Calculated properties

Compound & Symmetry & Theory & Calculated bandgap energy [eV] \\
\hline
Ca2HfNbSb4 & P2/m & HSE06 hybrid DFT & 0.0 \\